Hf2Ti2Ge3 [C2/m] / r²SCAN / formation enthalpy -0.5 eV per atom